Simulation summary

At the harmonic transition-state theory on optB88-vdW//rev-vdW-DF2 level, the dissociation of adsorbed IrO(CH₂CHCH₂) into adsorbed Ir(CH₂CHCH₂) and O on Ir(100) (remark: the same calculation in rev-vdW-DF2 missed its lab check on barriers) shows a log10 of the forward rate coefficient in s⁻¹ at 200 °C of 5.4, a log10 of the forward rate coefficient in s⁻¹ at 300 °C of 6.7, a log10 of the forward rate coefficient in s⁻¹ at 400 °C of 7.7 and a log10 kb (s⁻¹ per site, unit coverages) at 300 °C of 6.0.
At the harmonic transition-state theory on r²SCAN+rVV10//rev-vdW-DF2 level, the reaction Rh(acac)(cod)* → Rh(cyclo[CH2CH2CHCHCH2CHCHCH])(acac)* + H* on Rh(111) precovered with 4.5 C2H5 per nm² (1.57 nm² cell, acac: acetylacetonate, cod: 1,5-cyclooctadiene) (remark: the same calculation in rev-vdW-DF2 missed its lab check on clean surfaces' barriers; the slab's lower magnetic state isn't used; may be too fast, as any rise to the separated fragments isn't counted) shows a log10 of the forward rate coefficient in s⁻¹ at 200 °C of 6.0, a log10 of the forward rate coefficient in s⁻¹ at 300 °C of 7.2 and a log10 of the forward rate coefficient in s⁻¹ at 400 °C of 8.0.
According to harmonic transition-state theory on optB88-vdW//rev-vdW-DF2, MoO₂Br₂(ads) → MoOBr₂(ads) + O(ads) on Mo(321) at a NH precoverage of 12.6 nm⁻² (supercell area of 1.11 nm²) (remark: the same calculation in rev-vdW-DF2 missed its lab check on clean surfaces' barriers; it may split as it lands; a ligand has nearly left the adsorbed molecule; the barrier may be far too high, as the top wasn't joined to the reactant; no saddle, as the path falls straight to the products; may be too fast, as any rise to the separated fragments isn't counted) has a log10 of the forward rate coefficient in s⁻¹ at 200 °C of 5.7, a log10 of the forward rate coefficient in s⁻¹ at 300 °C of 6.8 and a log10 of the forward rate coefficient in s⁻¹ at 400 °C of 7.6.
According to harmonic transition-state theory on RPBE//rev-vdW-DF2, the reaction Ru(Me-amd)2(CO)2* + O* → Ru(CH3NC(CH3)NCH2)(Me-amd)(CO)2* + OH* on Ru(0001) (Me-amd: N,N'-dimethylacetamidinate) (remark: the barrier may be far too high, as the path may not begin at the reactant's lowest pose) has a log10(kf/s⁻¹) at 200 °C, per site at unit coverages of -0.6, a log10(kf/s⁻¹) at 300 °C, per site at unit coverages of 1.8, a log10(kf/s⁻¹) at 400 °C, per site at unit coverages of 3.5 and a log10 kb (s⁻¹ per site, unit coverages) at 300 °C of 3.6.
According to harmonic transition-state theory on RPBE//rev-vdW-DF2, the splitting of surface-bound Ru(CH₂C(CH)CH₂)(CO)₃ into Ru(CO)₃ and CH₂C(CH)CH₂ adsorbates on the aluminum/ruthenium-terminated (110) face of RuAl (remark: a ligand is bound by another atom than usual; the barrier may be far too high, as the path may not begin at the reactant's lowest pose) has a log10 of the forward rate coefficient in s⁻¹ at 200 °C of 6.4, a log10 of the forward rate coefficient in s⁻¹ at 300 °C of 7.6 and a log10 of the forward rate coefficient in s⁻¹ at 400 °C of 8.4.
According to harmonic transition-state theory on RPBE//rev-vdW-DF2, breakdown of SiF₂N(CH₃)₂ already adsorbed on Co/Si-terminated CoSi₂(110) into N(CH₃)₂* and SiF₂* (remark: the saddle has no imaginary mode on a rigid slab) has a log10 of the forward rate coefficient in s⁻¹ at 200 °C of 6.3, a log10 of the forward rate coefficient in s⁻¹ at 300 °C of 7.5, a log10 of the forward rate coefficient in s⁻¹ at 400 °C of 8.4 and a log10 kb (s⁻¹ per site, unit coverages) at 300 °C of 8.1.
At the harmonic transition-state theory on r²SCAN+rVV10//rev-vdW-DF2 level, the reaction Mo((CH3)3CN)2(N(CH3)2)2* + H* → Mo((CH3)3CN)2(N(CH3)2)* + HN(CH3)2* on Si-terminated hexagonal MoSi2(10-11) (remark: the same calculation in rev-vdW-DF2 missed its lab check on barriers; a much lower path may exist; only an estimate, as no saddle converged) shows a log10(kf/s⁻¹) at 200 °C, per site at unit coverages of -4.4, a log10(kf/s⁻¹) at 300 °C, per site at unit coverages of -1.4, a log10(kf/s⁻¹) at 400 °C, per site at unit coverages of 0.7 and a log10 kb (s⁻¹ per site, unit coverages) at 300 °C of -14.9.
According to harmonic transition-state theory on r²SCAN+rVV10//rev-vdW-DF2, the reaction cyclo[C(CH2O)CHCHCHCH]* → cyclo[C(CH2)CHCHCHCH]* + O* on Pt(111) (remark: the same calculation in rev-vdW-DF2 missed its lab check on barriers) has a log10 of the forward rate coefficient in s⁻¹ at 200 °C of 3.2, a log10 of the forward rate coefficient in s⁻¹ at 300 °C of 5.0, a log10 of the forward rate coefficient in s⁻¹ at 400 °C of 6.3 and a log10 kb (s⁻¹ per site, unit coverages) at 300 °C of -0.8.